monoclinic copper difluoride by HSEsol -> ΔH_f -1.83 eV/atom; vs measured: formation enthalpy = -542.7 kJ/mol, or -1.875 eV/atom (298 K)
Ti2InC MAX phase by vdW-DF-cx -> ΔH_f -0.77 eV/atom
lithium metaborate (P2_1/c) by BEEF-vdW, with its ensemble's spread -> ΔH_f -2.42 eV/atom; vs measured: formation enthalpy = -1032.2 kJ/mol (298.15 K)
WCl6 (R-3) by BEEF-vdW -> ΔH_f -1.01 eV/atom; vs measured: formation enthalpy = -602.5 kJ/mol (298 K)